Simulation summary

Within r2SCAN shifted to the HSE06 gap, SrPb2NpO6 (space group R3) is found to have a refractive index in the long-wavelength limit of 2.21, an optical permittivity ε$_{opt}$ of 4.90, a n at 589 nm of 2.29, a Δn (long-wavelength limit) of 0.049, a 589 nm birefringence of 0.057 and an Abbe number (ν$_d$) of 20. Within r²SCAN, ZnRu$_3$Sc$_2$ (space group R-3m) is found to have a site-projected magnetic moment of Sc of -0.20 μB and a site-projected magnetic moment of Ru of 0.74 μB.